First-principles data

compound & symmetry & system & lab value & method & remark & result \\
\hline
ZnMn & Pm-3m & - & Mn0.50Zn0.50 (alloy, β1, CsCl type, Pm-3m): ordered moment 3.4 μB (for Mn, canted, total Mn moment, neutron diffraction) & PW91 & not the ground state & largest spin moment on one atom 3.104 μB \\
spinel ZnCr2S4 & Fd-3m & - & - & GGA-PBEsol & - & largest spin moment on one atom 2.639 μB \\
CrCl2 & Pnn2 & - & CrCl2 (Pnnm): ordered moment 3.68 μB (for Cr, 4.2 K) & revTPSS & - & largest spin moment on one atom 3.549 μB \\
TaCr3Ag2O8 & P6_3mc & - & - & r2SCAN meta-GGA & - & largest spin moment on one atom 2.940 μB \\
Zn3Au9Gd5Si4 & P-6 & - & - & PBE+U & - & largest spin moment on one atom 6.920 μB \\
SnZrCo2H6 & Amm2 & spins ferromagnetic & - & optB86b-vdW & doubtful & largest spin moment on one atom 0.220 μB \\
MnCrP2S6 & C2 & +1.5% biaxial strain in the (001) plane & - & vdW-DF & - & largest spin moment on one atom 4.313 μB; energy relative to the unstrained cell 3.664 meV/atom; mean in-plane stress, positive in tension 1.702 GPa \\
VCoAgF6 & Cmm2 & - & - & PBE+U & - & largest spin moment on one atom 2.810 μB \\
VLi5P2O9 & I4/mcm & +0.5% biaxial strain in the (100) plane & - & GGA-PBE & - & largest spin moment on one atom 1.842 μB; energy relative to the unstrained cell 0.119 meV/atom; mean in-plane stress, positive in tension 0.841 GPa \\
La8CoNi3O17 & C2 & - & - & r2SCAN meta-GGA & - & largest spin moment on one atom 1.520 μB \\
Ba2Fe2OS2F2 & I4/mmm & -2.4% uniaxial strain along [001] & - & GGA-PBE & - & largest spin moment on one atom 3.494 μB \\
CrSrSbO4 & Pnma & - & - & r2SCAN meta-GGA & - & largest spin moment on one atom 2.780 μB \\